Calculations on SrCaS2 (R-3m) with r2SCAN meta-GGA (remark: without LO-TO splitting) yield a highest optical phonon frequency at Γ of 260 cm⁻¹.